Computed values

W-Re compound W3Re (Immm); r2SCAN; density of electronic states g(E) within roughly 0.2 eV on either side of the Fermi level: 0.581 states/eV per atom; average v_F: 6.477 10⁵ m/s
CsRbTiCl6 (cesium rubidium titanium chloride) (F-43m); r2SCAN; CBM effective mass: 3.37 m_e
CaAg2GeO4 (I-42m); PBEsol; CBM effective mass: 0.22 m_e
ReSSe, 2D sheet; PBE; formation energy from the elements: -0.31 eV atom⁻¹